DFT results

A 2D form of ordered Mg$_{0.25}$Cd$_{0.75}$I$_{2}$ was studied in revTPSS (remark: doubtful: it includes the strain energy of another functional's geometry), where its E$_{mix}$ (reference: CdI$_{2}$ and MgI$_{2}$ sheets of the same type) equals 1.555 meV per atom. A 2D form of ordered Mg$_{0.5}$Cd$_{0.5}$I$_{2}$ was studied in GGA-PBE (remark: doubtful: the cell and its end members may not have kept one structure), where its E$_{mix}$ (reference: CdI$_{2}$ and MgI$_{2}$ sheets of the same type) equals 3.254 meV per atom.